Simulation summary

DFT-LDA run on MgZn5S4Te2 in P3m1 (remark: doubtful: the gap is so narrow that the bands may be crossed or inverted) finished: calculated direct band gap = 0.053 eV
evGW0@PBEsol run on RbBa₂TaO₅ in Immm, (010) biaxial strain, ε∥ = +1.6%, ε⊥ = 0 finished: calculated direct band gap = 4.721 eV